reaction RuCp2* + O* → Ru(Cp)* + cyclo[CH(O)CHCHCHCH]* on Ru(10-15) precovered with 8.9 O per nm², surface cell area 1.69 nm²
functional: r2SCAN+rVV10//rev-vdW-DF2
remark: the same calculation in rev-vdW-DF2 missed its lab check on clean surfaces' barriers; the layer rearranges into a higher form than its reference, and a lower one may exist; an adsorbate's ring lies on the surface, and has nearly left its metal; the layer rearranges into a lower form than its reference; the layer has a lower arrangement that the search missed; the barrier may be far too high, as the path may not begin at the reactant's lowest pose; the search may have missed a lower arrangement of the layer; the barrier may be too low, as DFT didn't follow the whole path; a lower path may have been missed; only an estimate, as no saddle converged
activation barrier from reactants adsorbed at infinite separation: 2.71 eV